Calculated properties

1. Fe6Sc2N in P4/mmm: r2SCAN-L N(E) within ~0.4 eV of E_F 0.666 states/eV per atom, degree of spin polarisation around E_F -42.31 %, maximum spin magnetic moment on a single atom 2.194 μB
2. D022 NbAl3: r²SCAN formation energy -0.49 eV/atom
3. Sc3Sb2Te in P-3m1: HSE formation energy -1.21 eV/atom
4. NiAs-type TiSe: PBEsol+DMFT calculated electronic band gap 0.00 eV
5. CdY3Al2 in P4/mmm: r2SCAN+SOC formation energy -0.45 eV/atom
6. LaAuAlGa2 in Imm2: HISS mean atomic volume 20.4 A^3/atom
7. ordered Ta0.5Nb0.5S2 in P3m1, SL with (m, n) = (2, 2): rVV10 formation energy -1.16 eV/atom
8. KAu2P in I-42d: r²SCAN formation energy -0.43 eV/atom
9. Ti2CdAu in P2_1/m, SL with (m, n) = (2, 2): r²SCAN mean atomic volume 17.6 A^3/atom
10. CdCoNiIn in F-43m: GGA-PBEsol (remark: not the ground state) magnetic moment 0.17 μB per atom
11. Gd2Ir3Rh3C2 in R-3m, 1 + 1 superlattice: MS-B86bl N(E) within ~0.4 eV of E_F 0.429 states/eV per atom, degree of spin polarisation around E_F 0.80 %, maximum spin magnetic moment on a single atom 6.849 μB
12. Zr2Mn2Co2SnPb in P-4m2, SL with (m, n) = (1, 1): GGA-PBEsol (remark: not the ground state; doubtful: the cells may be in different spin or electronic states, so their differences needn't come from the stated change) formation energy -0.05 eV/atom